First-principles data

crystal  system  method  remark  result
methylated amorphous SiO2 (a model of SiOCH), with 2.8 Si-CH3 and 1.4 OH per nm², carrying the product of O-H* + Ru(C6H6)(chd) → O-Ru(C6H6)(chd·H)*  reaction Ru(C6H6)(chd·H)* + H2 → Ru(chd·H)(H2)* + C6H6 (with further changes of bonds), 1.45 nm² supercell, gas pressure 10 Pa  transition-state theory on HSE06-D3(BJ)//r2SCAN+rVV10  not checked against measurements; a lower path may exist; one patch of a glass that a learned potential made; the slab may have a lower form  Arrhenius Ea of the reaction from the adsorbed state at 250 °C 1.05 eV; log10 of the rate constant from the adsorbed state in s⁻¹ at 250 °C 2.1; log10 of the reactive sticking coefficient at 250 °C -10.8
amorphous Al2O3 with 7.2 OH per nm²  reaction AsH3 → AsH2* + H* (with the H going to the surface's O), 1.11 nm² cell, gas at 10 Pa  transition-state theory on rev-vdW-DF2//r2SCAN+rVV10  this method missed its lab check on sticking probabilities; a lower path may exist; one patch of a glass that a learned potential made; the slab has a lower form  Arrhenius Ea of the reaction from the adsorbed state at 250 °C 1.18 eV; log10 of the rate constant from the adsorbed state in s⁻¹ at 250 °C 1.2; log10 kr (reverse reaction, kr in s⁻¹) at 250 °C 5.8; log10 of the site-normalized forward reaction rate in s⁻¹ at 250 °C, treating the reaction as irreversible -7.2
clean Mo(110) surface  reaction CH3S* + H2 → MeSH + H* at a full inhibitor layer of methanethiol (bound by MeSH → CH3S* + ½ H2; 7.8 per nm²), 1.54 nm² supercell, gas pressure 10 Pa  transition-state theory on rev-vdW-DF2//r2SCAN+rVV10  r2SCAN+rVV10 missed its lab check on layers' densities and losses  Arrhenius Ea of the reaction from the adsorbed state at 250 °C 0.98 eV; log10 of the rate constant from the adsorbed state in s⁻¹ at 250 °C -0.8; log10 kr (reverse reaction, kr in s⁻¹) at 250 °C 11.8; log10 of the reactive sticking coefficient at 250 °C -12.7
bare Ru(0001)  reaction Ru(EtCp)2 → C14H17Ru* + H* (by C-H scission; Ru(EtCp)2 = bis(ethylcyclopentadienyl)ruthenium) at a full inhibitor layer of methoxytrimethylsilane (bound by SiMe3(OMe) → SiC4H11O* + ½ H2; 2.5 per nm²), 1.57 nm² cell, gas at 10 Pa  transition-state theory on rev-vdW-DF2//r2SCAN+rVV10  not checked against measurements; an unconfirmed saddle; with estimated vibrations  Arrhenius Ea of the reaction from the adsorbed state at 250 °C 1.12 eV; log10 of the rate constant from the adsorbed state in s⁻¹ at 250 °C 2.1; log10 kr (reverse reaction, kr in s⁻¹) at 250 °C 4.1; log10 of the reactive sticking coefficient at 250 °C -11.5
non-crystalline Si3N4 with 4.3 surface NH2 and 4.3 surface NH per square nanometer  reaction N-H* + Ru(EtCp)(dmpd) → N-Ru(EtCp)* + Hdmpd (Ru(EtCp)(dmpd) = (2,4-dimethylpentadienyl)(ethylcyclopentadienyl)ruthenium) at a full inhibitor layer of acetylacetone (enol) (bound by Hacac + NH2* → C5H7O2* + NH3; 3.4 per nm²), less one molecule per cell,, 1.16 nm² supercell, gas pressure 10 Pa  transition-state theory on optB88-vdW//r2SCAN+rVV10  not checked against measurements; a higher saddle may lie on the way; crowded by its periodic images; from a constrained structure, not a true saddle; its edge-sharing tetrahedra may be unusually reactive; one patch of a glass that a learned potential made; the constraint may raise the top; the slab has a lower form; with estimated vibrations  Arrhenius Ea of the reaction from the adsorbed state at 250 °C 2.80 eV; log10 of the rate constant from the adsorbed state in s⁻¹ at 250 °C -12.7
surface-hydroxylated (-111)-oriented monoclinic HfO2 carrying 2.3 terminally bound and 2.3 bridged OH per nm²  reaction O-H* + HfCl4 → O-HfCl3* + HCl, 1.31 nm² supercell, gas pressure 10 Pa  transition-state theory on ωB97M-V//r2SCAN+rVV10  r2SCAN+rVV10 missed its lab check on sticking probabilities; the saddle may be that of another motion; with estimated vibrations  Arrhenius Ea of the reaction from the adsorbed state at 250 °C 0.57 eV; log10 of the rate constant from the adsorbed state in s⁻¹ at 250 °C 6.9; log10 kr (reverse reaction, kr in s⁻¹) at 250 °C 12.9; log10 of the reactive sticking coefficient at 250 °C 0.0
clean W(110) surface  reaction Ru(EtCp)2 → C14H17Ru* + H* (by C-H scission; Ru(EtCp)2 = bis(ethylcyclopentadienyl)ruthenium) at a full inhibitor layer of butanal (bound by butanal → C4H7O* + ½ H2; 4.0 per nm²), less one molecule per cell,, 1.48 nm² supercell, gas pressure 10 Pa  transition-state theory on r2SCAN+rVV10  not checked against measurements; with estimated vibrations  Arrhenius Ea of the reaction from the adsorbed state at 250 °C 0.30 eV; log10 of the attempt frequency for reaction from the adsorbed state in s⁻¹ at 250 °C 12.6; log10 of the rate constant from the adsorbed state in s⁻¹ at 250 °C 9.7; log10 kr (reverse reaction, kr in s⁻¹) at 250 °C 5.2; log10 of the reactive sticking coefficient at 250 °C -0.4
clean (100) surface of TiN  reaction HfCl4 → HfCl3* + Cl* at a full inhibitor layer of acetylacetone (enol) (bound by Hacac → C5H7O2* + ½ H2; 3.4 per nm²), 1.78 nm² supercell, gas pressure 10 Pa  transition-state theory on r2SCAN+rVV10  not checked against measurements; from a constrained structure, not a true saddle; with estimated vibrations  Arrhenius Ea of the reaction from the adsorbed state at 250 °C 0.60 eV; log10 of the attempt frequency for reaction from the adsorbed state in s⁻¹ at 250 °C 11.6; log10 of the rate constant from the adsorbed state in s⁻¹ at 250 °C 5.8; log10 kr (reverse reaction, kr in s⁻¹) at 250 °C 9.7; log10 of the site-normalized forward reaction rate in s⁻¹ at 250 °C, treating the reaction as irreversible -3.9
amorphous Ta2O5 surface with an OH density of 4.7 nm⁻²  reaction O-H* + MoO2Br2 → O-MoO2Br* + HBr, 1.27 nm² supercell, gas pressure 10 Pa  transition-state theory on optB88-vdW//r2SCAN+rVV10  r2SCAN+rVV10 missed its lab check on sticking probabilities; a lower path may exist; includes a surface proton's move; one patch of a glass that a learned potential made; the slab has a lower form; with estimated vibrations  Arrhenius Ea of the reaction from the adsorbed state at 250 °C 0.53 eV; log10 of the rate constant from the adsorbed state in s⁻¹ at 250 °C 8.4
clean Cu(111) surface  reaction Ru(dmbd)(CO)3 → Ru(CO)3* + dmbd* (Ru(dmbd)(CO)3 = tricarbonyl(2,3-dimethylbutadiene)ruthenium) at a full inhibitor layer of ethanol (bound by EtOH → C2H5O* + ½ H2; 4.7 per nm²), less one molecule per cell,, 1.48 nm² supercell, gas pressure 10 Pa  transition-state theory on rev-vdW-DF2//r2SCAN+rVV10  not checked against measurements; from a constrained structure, not a true saddle; the inhibitors move aside, over an unknown barrier; with estimated vibrations  Arrhenius Ea of the reaction from the adsorbed state at 250 °C 0.77 eV; log10 of the rate constant from the adsorbed state in s⁻¹ at 250 °C 3.6; log10 kr (reverse reaction, kr in s⁻¹) at 250 °C 3.4; log10 of the site-normalized forward reaction rate in s⁻¹ at 250 °C, treating the reaction as irreversible -6.5